| Compound | Space group | Case | Method | Remark | Result |
|---|---|---|---|---|---|
| InGaZnO4 | P2/m | N–N defect pair (N_{O}–N_{O}), cation-ordered supercell, global-minimum configuration found per charge state | hybrid DFT (HSE06) | the supercell may bias an open shell's anisotropy; not checked against measurements | P_min (q = -1, E_F at VBM), lowest principal value of the elastic dipole tensor P_ij (P > 0 for expansion) 2.9 eV; intermediate principal value of the elastic dipole tensor (positive = expansive) for charge state -1, Fermi level at the VBM 4.3 eV; maximum eigenvalue of the elastic dipole tensor P_ij for q = -1 and E_F = E_VBM (positive = expansive) 6.1 eV |
| C interstitial at the asymmetric Σ27 (1 -4 1)/(-11 -4 5) grain boundary in bcc W (θ = 35.4°) | - | MLIP stability rank 3/77 (rank 1 most stable), solute coverage 0.78 atoms/nm² | PBEsol + Landauer transport | the same calculation in r2SCAN missed its lab check on pure metals' clean boundaries; the solute changed the boundary's structure | Δγ_GB (specific resistance change from the clean GB) 0.061 fΩ m²; Sharvin-corrected specific resistance 1.43 fΩ m²; average electron reflection coefficient, incident from the (1 -4 1) grain 57.7 %; average electron reflection coefficient, incident from the (-11 -4 5) grain 56.8 %; Landauer conductance per unit cross-sectional area 0.4014 ×10¹⁵ S/m² |
| β-Si3N4 | P6_3/m | O–vacancy defect pair (O_{N}–V_{N}), energetically preferred configuration in each charge state | DD-r2SCAN | not checked against measurements | Ω_rel for q = -1 with E_F at the valence-band maximum 0.3 Å3; relaxation volume for q = -1, E_F at the CBM -2.0 Å3 |
| SiO2 on the Si3N4 substrate in model 2 | - | N dangling bond (backed by two Si) (charge 0; spin moment 1 μB; 1.2 Å into the amorphous Si3N4 from the interface; nearest its centre are N at 0.0 Å, Si at 1.7 Å and Si at 1.8 Å) in a stack | PBEsol on HSE06 geometries | atoms' shifts narrowly missed their lab check; one small model of the interface | initial-state N 1s BE with the defect minus that without it, for one atom 0.0 Å from the defect center 0.06 eV; initial-state Si 2p BE with the defect minus that without it, for one atom 1.7 Å from the defect center 0.03 eV; initial-state Si 2p BE with the defect minus that without it, for one atom 1.8 Å from the defect center 0.03 eV; initial-state N 1s BE with the defect minus that without it, for one atom 2.4 Å from the defect center 1.05 eV; initial-state ΔBE(N 1s) due to the defect (avg. of 2 atoms, 3.0 Å from defect center) 0.12 eV; initial-state N 1s BE with the defect minus that without it, for one atom 3.1 Å from the defect center 0.12 eV |